First-principles data

At the HSE06 level, the bromine interstitial (Br_i) in diamond-cubic Ge (at the energy minimum of the migration path) (remark: the same calculation in r2SCAN missed its lab check) shows a trace of the relaxation volume tensor for q = +1, E_F at the VBM of 31.7 Å^3 and a defect relaxation volume in charge state +1 at E_F = E_CBM of 39.8 Å^3.
At the RPBE ΔSCF on r2SCAN+rVV10 geometries level, a Cl atom (bonded to 3 W of the surface) of the adsorbed product of the step MoCl5 → MoCl4* + Cl* on adsorbate-free W(110) (adsorbed at a surface density of 0.88 × 10¹⁴ per cm²) (remark: its lab check passed, but had no case like this; the product may have lower forms) shows a Cl 2p3/2 BE (vs. E_F, one-point calibration to experiment) of 199.56 eV.
According to scalar-relativistic r2SCAN, an isolated pair of neutral Y atoms (lowest electronic state found) has a HOMO eigenvalue at an interatomic distance of 0.3 Å of -4.38 eV, a HOMO eigenvalue at an interatomic distance of 0.35 Å of -4.39 eV, a HOMO eigenvalue at an interatomic distance of 0.4 Å of -4.64 eV, a HOMO eigenvalue at an interatomic distance of 0.45 Å of -5.47 eV, a HOMO eigenvalue at an interatomic distance of 0.5 Å of -4.53 eV and a HOMO eigenvalue at an interatomic distance of 0.6 Å of -4.51 eV.
At the HSE06 on r2SCAN geometries level, an O atom (neighbours Ga at 1.88 Å (which has 4 O), Zn at 1.96 Å (4 O), Zn at 2.09 Å (4 O), Zn at 2.18 Å (4 O); 2.66 Å from the defect) at an O vacancy (charge +2; the missing O was bonded to 1 Ga and 2 Zn; nearest metals Zn at 2.3 Å, Zn at 2.6 Å, Zn at 2.7 Å, Zn at 2.7 Å and Ga at 3.1 Å) in amorphous Ga-Zn oxide (Ga:Zn = 1:5) (remark: such values missed their lab check; a learned potential made the glass; includes a lasting rearrangement of the glass) shows a ¹⁷O quadrupolar coupling constant C_Q of 3.88 MHz and a quadrupole asymmetry parameter η of 0.21.
At the HSE06-D3(BJ)//r2SCAN+rVV10 level, the reaction Hf(NEtMe)4 → HfC12H32N4(H)* (in which the surface's O-H bond parts, with what it took from the surface in brackets; Hf(NEtMe)4 = tetrakis(ethylmethylamido)hafnium) at a full inhibitor layer of butanethiol (bound by BuSH + OH* → C4H9S* + H2O; 3.3 per nm²) on amorphous HfO2 with 6.7 OH/nm² (simulation cell cross-section 1.19 nm²) (remark: not checked against measurements; from a constrained structure, not a true saddle; one patch of a glass that a learned potential made; the top may be a constrained point on the way into the layer) shows a TS energy relative to separated reactants of -0.30 eV and a transition-state destabilization by the inhibitor (positive if raised), inhibited minus uninhibited surface at their respective best sites of 1.45 eV.
At the r2SCAN on r2SCAN+rVV10 geometries level, a substrate-free Hf0.5Zr0.5O2 film with a thickness of 8 cation layers, cut parallel to the (111) plane of the polar Pca21 crystal (c as the polar axis, Hf layers alternating with Zr layers, each surface carrying 4 adsorbed H2O per 45 Å²) (remark: not checked against measurements; includes the effect of the field from its faces' net charge) shows a slab energy in excess of the bulk crystal and free H2O at 0 K, divided by the total area of both surfaces of -0.131 J/m2 and an energy measured from the monoclinic (P21/c) bulk and a reservoir of free H2O at 0 K of 31.5 meV per cation.
According to r2SCAN-D4/SMD//B3LYP-D4, H3O⁺-assisted Ge–O bond scission of Ge(OH)3-OH by aqueous HF (3 more waters included explicitly, 1 mol dm⁻³ etchant with its components already associated, proceeds associatively) (remark: this method missed its lab check) has a largest free energy barrier at 25 °C measured from the reactants or any preceding minimum of 29.4 kJ/mol and a log10 k (Eyring, per bond, k in s⁻¹, 25 °C, 1 M preassociated etchant) of 7.7.
At the PBE0-D3(BJ)//ωB97X-D3(BJ) level, dissociative electron attachment to gas-phase V(CF3)Cl3 yielding V(CF3)Cl2⁻ + Cl (remark: not checked against measurements) shows a thermodynamic threshold (T = 0 K) of 0.23 eV.
At the transition-state theory on rev-vdW-DF2 on r2SCAN+rVV10 geometries level, an isolated Ne atom on unsupported monolayer WS2 (1H phase) with one upper-surface S vacancy (remark: not checked against measurements; rough, by a factor of ten or more; no tunnelling) shows a log10(k/s⁻¹) for crossing the permeation barrier, per pore, from the gas at 1 bar and 25 °C of -147.8 and a log10(k/s⁻¹) for crossing the permeation barrier, per pore, from the gas at 1 bar and 400 °C of -62.2.
According to r2SCAN+rVV10, iPrOH adsorbed on bare θ-TaN(0001), ending in Ta (coverage 1.12 per nm², reacted: split into C3H7O (on Ta) and H (on Ta), 1 O-H bond opened) (remark: this method missed its lab check; the surface is metastable, as it has a lower form; other products may be lower) has an energy of reactive adsorption from the gas phase, negative for exothermic adsorption of -4.67 eV.
According to RPBE//rev-vdW-DF2, B-covered Rh(211) surface (atomic B adlayer) (cell cross-section 1.07 nm^2) has an adlayer formation energy per adsorbate at 0.9/nm², with gaseous BH3 and H2 as reference states of -1.82 eV.
At the scalar-relativistic r2SCAN level, the mercury–lead neutral-atom pair in isolation (lowest state found, positive when the dipole vector (− to +) points toward Pb) shows a dipole moment at R = 1 Å of 1.12 D, a dipole moment at R = 1.1 Å of 0.77 D, a dipole moment at R = 1.2 Å of 0.31 D, a dipole moment at R = 1.3 Å of 0.51 D, a dipole moment at R = 1.4 Å of 0.39 D and a dipole moment at R = 1.5 Å of 0.17 D.
According to r2SCAN-D4//ωB97X-D3(BJ), the O⁻ + OsO3⁺ ion-pair channel of gas-phase OsO4 under electron impact (remark: not checked against measurements) has a thermodynamic threshold (T = 0 K) of 14.50 eV.
According to r2SCAN+rVV10//rev-vdW-DF2, a layer of adsorbed OH on Si-terminated HfSi(210) (lattice parameters b < c < a) (cell cross-section 1.07 nm^2) (remark: not checked against measurements; the surface itself rearranges; at best metastable in rev-vdW-DF2) has an adlayer formation energy per adsorbate at 13.1/nm², with gaseous H2O and H2 as reference states of -1.01 eV and an adlayer formation energy per adsorbate at 15.0/nm², with gaseous H2O and H2 as reference states of -1.00 eV.
At the r2SCAN+rVV10 level, the reaction Ru(tmm)(CO)3 → Ru(tmm)(CO)2* + CO (Ru(tmm)(CO)3 = tricarbonyl(trimethylenemethane)ruthenium) at a full inhibitor layer of (dimethylamino)trimethylsilane (bound by SiMe3(NMe2) + H* → SiC3H9* + C2H7N; 3.4 per nm²) on amorphous TiO2 with 4.1 OH/nm² (simulation cell cross-section 1.46 nm²) (remark: an unconfirmed saddle; one patch of a glass that a learned potential made) shows a Bader net atomic charge of the reacting O at the saddle point of -1.17 e.
At the ωB97M-V//PBE0-D3(BJ) level, the gas-phase reaction ScCl3(NHMe2) → ScCl3 + HNMe2 (remark: not checked against measurements) shows a bond dissociation enthalpy at 298 K of 173.5 kJ/mol, a Gibbs free energy of reaction at 298 K and 1 bar of 126 kJ/mol, a Gibbs free energy of reaction at 500 K and 1 bar of 92 kJ/mol and a Gibbs free energy of reaction at 700 K and 1 bar of 60 kJ/mol.